Calculated properties

the reactant complex of the gas-phase protolysis MoO2F2 + (CH3)2NNH2 → MoO2(CH3N(CH3)NH)F + HF, singlet; ωB97X-D3(BJ); d(Mo–F) for the bond broken by the reaction: 1.91 Å; Mayer bond order for the molybdenum–fluorine bond that undergoes cleavage in the reaction: 0.68; d(H–N) for the bond broken by the reaction: 1.02 Å; Mayer bond order for the hydrogen–nitrogen bond that undergoes cleavage in the reaction: 0.97; d(Mo–N) for the bond formed by the reaction: 2.30 Å; Mo-N Mayer bond order (bond formed by the reaction): 0.44
the product complex of the gas-phase protolysis Mo(CH3O)2F4 + CH3OH → Mo(CH3O)3F3 + HF, singlet; ωB97X-V; d(Mo–F) for the bond broken by the reaction: 3.80 Å; Mayer bond order for the molybdenum–fluorine bond that undergoes cleavage in the reaction: 0.02; d(H–O) for the bond broken by the reaction: 3.01 Å; Mayer bond order for the hydrogen–oxygen bond that undergoes cleavage in the reaction: 0.00; d(Mo–O) for the bond formed by the reaction: 1.81 Å; Mo-O Mayer bond order (bond formed by the reaction): 1.13